Computed values

When the reaction SiH2I2(g) → SiH2I* + I* (dissociative adsorption) at the two atoms of one dimer (bare Si and bare Si) on otherwise chlorine-covered silicon (001)-(2×1) surface (lateral cell area of 2.36 nm²) is calculated with transition-state theory on HSE06-D3(BJ)//r2SCAN+rVV10 with a ωB97M-V cluster correction (remark: r2SCAN+rVV10 missed its lab check on barriers), the log10 of the rate of crossing the barrier in s⁻¹ (from the gas at 1 Torr, per free site, 1000 °C) is 3.9, the log10 of the rate constant of crossing the barrier in s⁻¹ (from the adsorbed state, 400 °C) is 11.1, the log10 of the rate constant of crossing the barrier in s⁻¹ (from the adsorbed state, 600 °C) is 11.4, the log10 of the rate constant of crossing the barrier in s⁻¹ (from the adsorbed state, 800 °C) is 11.5 and the log10 of the rate constant of crossing the barrier in s⁻¹ (from the adsorbed state, 1000 °C) is 11.6.
We ran transition-state theory on r2SCAN+rVV10 on the etch step (*O)SiF3 + HF(g) → *OH + SiF4(g) (HF breaking the last Si-O back bond; once the site has reacted with 2 HF) on α-cristobalite SiO2(101) with 4.9 F per nm² (1.63 nm² cell) (remark: this method missed its lab check on barriers) and found that its log10 of the rate of crossing the barrier in s⁻¹ (from the gas at 1 Torr, per free site, 25 °C) is -11.0, its log10 of the rate of crossing the barrier in s⁻¹ (from the gas at 1 Torr, per free site, 250 °C) is -5.4, its log10 of the rate of crossing the barrier in s⁻¹ (from the gas at 1 Torr, per free site, 600 °C) is -2.3, its log10 of the rate constant of crossing the barrier in s⁻¹ (from the adsorbed state, 25 °C) is -7.8, its log10 of the rate constant of crossing the barrier in s⁻¹ (from the adsorbed state, 250 °C) is 0.6 and its log10 of the rate constant of crossing the barrier in s⁻¹ (from the adsorbed state, 600 °C) is 5.0.